Simulation summary

rev-vdW-DF2 gives Zn(C2H5)2 adsorbed on Mo(110) (remark: some starts fell apart, so it may be short-lived) a ΔE_ZPE upon adsorption of -0.05 eV, a q_Bader(ads) of -0.42 e, a ΔWF on adsorption, 1.12 nm² per adsorbate of -0.39 eV and a highest adsorbate normal-mode frequency (harmonic approximation) of 2995 1/cm. rev-vdW-DF2 gives BH2OC(CH3)(CHC(CH3)(O)) on the (111) surface of nickel a ΔE_ZPE upon adsorption of -0.16 eV, a q_Bader(ads) of -0.82 e, a ΔWF on adsorption, 0.85 nm² per adsorbate of -1.03 eV and a highest adsorbate normal-mode frequency (harmonic approximation) of 3072 1/cm. rev-vdW-DF2 predicts that CH3CCH on Al-terminated gamma-TiAl(110) has a ΔE_ZPE upon adsorption of 0.03 eV, a q_Bader(ads) of -2.25 e, a ΔWF on adsorption, 1.37 nm² per adsorbate of -0.28 eV and a highest adsorbate normal-mode frequency (harmonic approximation) of 2967 1/cm. rev-vdW-DF2 predicts that cyclic CH2CH2CH2CHCH adsorbed on Al-terminated Al3Ti(110) has a ΔE_ZPE upon adsorption of 0.01 eV, a q_Bader(ads) of -0.07 e, a ΔWF on adsorption, 1.4 nm² per adsorbate of -0.48 eV and a highest adsorbate normal-mode frequency (harmonic approximation) of 3087 1/cm. rev-vdW-DF2 gives the HCHO adsorbate on W(110) a ΔE_ZPE upon adsorption of 0.04 eV, a q_Bader(ads) of -1.03 e, a ΔWF on adsorption, 1.14 nm² per adsorbate of -0.25 eV and a highest adsorbate normal-mode frequency (harmonic approximation) of 2956 1/cm. rev-vdW-DF2 gives cyclo-CH2CH2CH2CH2CH2CH2CHCH_ads at the Cu(111) surface a ΔE_ZPE upon adsorption of 0.01 eV, a q_Bader(ads) of 0.02 e, a ΔWF on adsorption, 0.9 nm² per adsorbate of -1.10 eV and a highest adsorbate normal-mode frequency (harmonic approximation) of 3004 1/cm. rev-vdW-DF2 predicts that cyclo-C(CO)CHCHCHCH_ads at the Rh(211) surface has a ΔE_ZPE upon adsorption of 0 eV, a q_Bader(ads) of -0.53 e, a ΔWF on adsorption, 1.07 nm² per adsorbate of -0.40 eV and a highest adsorbate normal-mode frequency (harmonic approximation) of 3120 1/cm. rev-vdW-DF2 predicts that CH2NCCH adsorbed on NiSi(111) exposing both Ni and Si atoms has a ΔE_ZPE upon adsorption of 0.09 eV, a q_Bader(ads) of -2.58 e, a ΔWF on adsorption, 1.16 nm² per adsorbate of -0.32 eV and a highest adsorbate normal-mode frequency (harmonic approximation) of 3006 1/cm. rev-vdW-DF2 predicts that CO on the Mo/Si-terminated (110) surface of tetragonal MoSi2 has a ΔE_ZPE upon adsorption of 0.07 eV, a q_Bader(ads) of -0.36 e, a ΔWF on adsorption, 1.25 nm² per adsorbate of 0.29 eV and a highest adsorbate normal-mode frequency (harmonic approximation) of 1932 1/cm. rev-vdW-DF2 predicts that cyclic CH2CH2CH2CHCH adsorbed on Al-terminated Al3Ta(110) has a ΔE_ZPE upon adsorption of -0.01 eV, a q_Bader(ads) of -1.32 e, a ΔWF on adsorption, 1.4 nm² per adsorbate of 0.22 eV and a highest adsorbate normal-mode frequency (harmonic approximation) of 2976 1/cm. rev-vdW-DF2 gives CH3CH2CH3* on ScSi(010) (Sc/Si termination, cell with c < a < b) (remark: the program warned about an electronic state) a ΔE_ZPE upon adsorption of 0.02 eV, a q_Bader(ads) of -0.14 e, a ΔWF on adsorption, 1.16 nm² per adsorbate of -0.39 eV and a highest adsorbate normal-mode frequency (harmonic approximation) of 3001 1/cm. rev-vdW-DF2 gives Al(acac)I2 adsorbed on Al-terminated θ-CuAl2(001) (acac: acetylacetonate) (remark: an adsorbate has partly split) a ΔE_ZPE upon adsorption of -0.03 eV, a q_Bader(ads) of -2.17 e, a ΔWF on adsorption, 1.83 nm² per adsorbate of 0.34 eV and a highest adsorbate normal-mode frequency (harmonic approximation) of 3060 1/cm.